Calculated properties

| crystal | system | functional | remark | relative Gibbs energy of TS2 (hydrogen transfer, 25 °C, separated reactants as zero) [kJ mol⁻¹] | free energy of the third transition state (Si-O bond breaking) with respect to the isolated reactants at 25 °C [kJ mol⁻¹] |
|---|---|---|---|---|---|
| aqueous cleavage of the Si-O bond of SiF2-O in the ring SiF2O(SiH2O)4 (a cluster model of SiO2) by HF with H3O⁺ | 3 further explicit waters, etchant at 1 mol/L, its parts already together, associative path | LC-ωPBE-D3(BJ)/SMD//B3LYP-D4 | this method missed its lab check; in ωB97M-V/SMD it lies below a neighboring minimum, so is no barrier from that side | 41.6 | 50.7 |